Simulation summary

film of a-Ti0.7Nb0.3O1.56N0.39 on GaN | r²SCAN with hybrid band edges (remark: a learned potential made the glass) | valence band offset ΔEv (positive if lower in the insulator) 0.177 eV
largely disordered CdHf on top of a-HfSiO4, with 7 O/nm² at the interface | r²SCAN with HSE06 band edges (remark: a learned potential made the glass; doubtful) | EF − Ev at the interface 4.695 eV
crystalline Ta on top of a-ZrO2, with 2 O/nm² at the interface | r²SCAN with HSE06 band edges (remark: a learned potential made the glass; doubtful) | EF − Ev at the interface 3.988 eV
monolayer PbI2 contacted by Cu3Au(111) | r²SCAN+rVV10 with HSE06 band edges (remark: this method failed a lab check: a barrier's change between two contacts, against spectra) | EF − Ev at the interface 2.604 eV
PdTa on top of a-HfO2 | r²SCAN with HSE06 band edges (remark: a learned potential made the glass; doubtful) | EF − Ev at the interface 3.834 eV
largely disordered Zn3Zr on top of a-Al2O3, with 4.5 O/nm² at the interface | r²SCAN with HSE06 band edges (remark: a learned potential made the glass; doubtful) | EF − Ev at the interface 4.464 eV
crystalline Mo3Pt on top of a-HfO2 | r²SCAN with HSE06 band edges (remark: a learned potential made the glass; doubtful) | EF − Ev at the interface 3.827 eV
Ti3La on top of a-SiO2 | r²SCAN with HSE06 band edges (remark: a learned potential made the glass; doubtful) | EF − Ev at the interface 6.057 eV
FeNi on top of a-ZrO2 | r²SCAN with HSE06 band edges (remark: a learned potential made the glass; doubtful) | EF − Ev at the interface 3.587 eV
amorphous Nb0.8Tb0.2O2.3 on GaN | r²SCAN with hybrid band edges (remark: a learned potential made the glass; 4f levels left out) | valence band offset ΔEv (positive if lower in the insulator) 1.222 eV
largely disordered Zn3Cd on top of a-HfO2 | r²SCAN with HSE06 band edges (remark: a learned potential made the glass; doubtful) | EF − Ev at the interface 3.93 eV
film of a-Nb0.7Ga0.3O2.2 on 4H-SiC | r²SCAN with hybrid band edges (remark: a learned potential made the glass) | valence band offset ΔEv (positive if lower in the insulator) 2.403 eV
crystalline MoTaC2 on top of a-HfO2, with 7 O/nm² at the interface | r²SCAN with HSE06 band edges (remark: a learned potential made the glass; doubtful) | EF − Ev at the interface 3.61 eV
crystalline TiC on amorphous Al2O3 with 7 O/nm² between them | r²SCAN with HSE06 band edges (remark: a learned potential made the glass; doubtful) | EF − Ev at the interface 4.156 eV
Ni3Mn on top of a-HfSiO4 | r²SCAN with HSE06 band edges (remark: a learned potential made the glass; doubtful) | EF − Ev at the interface 4.183 eV
Pt3Ca on top of a-ZrO2 | r²SCAN with HSE06 band edges (remark: a learned potential made the glass; doubtful) | EF − Ev at the interface 3.778 eV
Ru3Zn on top of a-Al2O3 | r²SCAN with HSE06 band edges (remark: a learned potential made the glass; doubtful) | EF − Ev at the interface 4.023 eV
largely disordered Mg3Nb on top of a-ZrO2, with 7 O/nm² at the interface | r²SCAN with HSE06 band edges (remark: a learned potential made the glass; doubtful) | EF − Ev at the interface 4.432 eV
largely disordered Ca3Mo on top of a-Al2O3 | r²SCAN with HSE06 band edges (remark: a learned potential made the glass; doubtful) | EF − Ev at the interface 5.364 eV
I4mm Pb2ZrTiO6(110) [perovskite (100)] with an Im-3m Li(111) overlayer | r²SCAN+rVV10 with HSE06 band edges (remark: this method failed a lab check: a barrier's change between two metals on one substrate) | EF − Ev at the interface 2.72 eV
largely disordered Zr3Ca on top of a-Al2O3, with 4.5 O/nm² at the interface | r²SCAN with HSE06 band edges (remark: a learned potential made the glass; doubtful) | EF − Ev at the interface 5.06 eV
crystalline TaZrC2 on amorphous ZrO2 with 7 O/nm² between them | r²SCAN with HSE06 band edges (remark: a learned potential made the glass; doubtful) | EF − Ev at the interface 4.054 eV
film of a-Si0.7La0.3O1.85 on 4H-SiC | r²SCAN with hybrid band edges (remark: a learned potential made the glass) | valence band offset ΔEv (positive if lower in the insulator) 2.492 eV
I4/mmm Bi2O2Se(112) with a P63/mmc C(0001) overlayer | r²SCAN+rVV10 with HSE06 band edges (remark: this method failed a lab check: a barrier's change between two metals on one substrate) | EF − Ev at the interface 0.57 eV